DFT results

Formula, System, Functional, Remark, Quadrupole coupling C_Q of ⁷¹Ga [MHz], Field-gradient asymmetry η
a-InGaZnO4 obtained at a quenching rate of 270 K ps⁻¹, "Ga atom (bonded to 4 O; 3.47 Å from the defect) at an O vacancy holding one H (charge +1; as H on metal; the missing O was bonded to 1 In, 1 Ga and 2 Zn; nearest metals Ga at 1.9 Å, Zn at 2.0 Å, In at 2.1 Å, Zn at 2.6 Å and Ga at 3.5 Å)", r2SCAN, such values missed their lab check; a learned potential made the glass, 19.1, 0.41